Computed values

We ran DFT-r2SCAN on Zr₃Nb₂Sn₂Si [Ima2, no. 46] and found that its modulus of rigidity (G) is 70 GPa and its elastic modulus (E) is 179 GPa.

We ran DFT-r2SCAN on MgMn₂Ga [I4/mmm, no. 139] and found that its modulus of rigidity (G) is 41.4 GPa and its elastic modulus (E) is 104 GPa.

We ran DFT-r2SCAN on V₆SiB [Pmc2₁, no. 26] and found that its modulus of rigidity (G) is 105 GPa and its elastic modulus (E) is 269 GPa.

We ran DFT-r2SCAN on YNiPt [Imma, no. 74] and found that its modulus of rigidity (G) is 66 GPa and its elastic modulus (E) is 174 GPa.

When TiVS₂ [P6₃/mmc, no. 194] is calculated with DFT-r2SCAN, the modulus of rigidity (G) is 86 GPa and the elastic modulus (E) is 204 GPa.

We ran DFT-r2SCAN on ScFe₄Si₂ [Pnnm, no. 58] and found that its modulus of rigidity (G) is 81 GPa and its elastic modulus (E) is 204 GPa.

When Fe2NbN2 [P-3] is calculated with r2SCAN+rVV10, the modulus of rigidity (G) is 70 GPa and the elastic modulus (E) is 186 GPa.

When V₂Mn₃Al [P-3m1, no. 164] is calculated with DFT-r2SCAN, the modulus of rigidity (G) is 85 GPa and the elastic modulus (E) is 197 GPa.

We ran r2SCAN+rVV10 on Cs₂HgSnTe₄ [I-42m, no. 121] and found that its modulus of rigidity (G) is 10 GPa and its elastic modulus (E) is 26 GPa.

We ran DFT-r2SCAN on LuMn₂Ge₂ [I4/mmm, no. 139] and found that its modulus of rigidity (G) is 53 GPa and its elastic modulus (E) is 130 GPa.

We ran r2SCAN+rVV10 on Cs₄SnTe₄ [I-42m, no. 121] and found that its modulus of rigidity (G) is 4 GPa and its elastic modulus (E) is 11 GPa.

When PaReN₃ [Pnma, no. 62] is calculated with DFT-r2SCAN, the modulus of rigidity (G) is 100 GPa and the elastic modulus (E) is 268 GPa.

We ran DFT-r2SCAN on CaCu₃Ni₂W₂O₁₂ [Pn-3, no. 201] and found that its modulus of rigidity (G) is 95 GPa and its elastic modulus (E) is 245 GPa.

When Ca5Bi6NiO12Cl6 [Pm] is calculated with DFT-r2SCAN, the modulus of rigidity (G) is 20 GPa and the elastic modulus (E) is 50 GPa.

We ran r2SCAN+U on LiMg₈Mn₂ScV₃O₁₅ [Cm, no. 8] and found that its modulus of rigidity (G) is 112 GPa and its elastic modulus (E) is 273 GPa.

We ran DFT-r2SCAN on Be₃B₂C [Pnma, no. 62] and found that its modulus of rigidity (G) is 165 GPa and its elastic modulus (E) is 368 GPa.